Computed values

[HSE06+rVV10 on r2SCAN+rVV10 geometries] single Na atom on freestanding pristine monolayer 1T-ZrS2, initial adsorption site, periodic layer of 48 atoms per supercell (remark: the spin state depends on the k-mesh): highest filled level relative to the vacuum (on the atom's side) = -4.55 eV, lowest empty level relative to the vacuum (on the atom's side) = -4.30 eV